Task: estimate the r²SCAN result for the 155Gd Mössbauer spectrum of hexagonal Ag3Gd3GeSi2 [P-62m].
Answer: Gd Mössbauer isomer shift with respect to a source in SmPd3 0.46 mm/s and quadrupole asymmetry parameter for gadolinium 0.39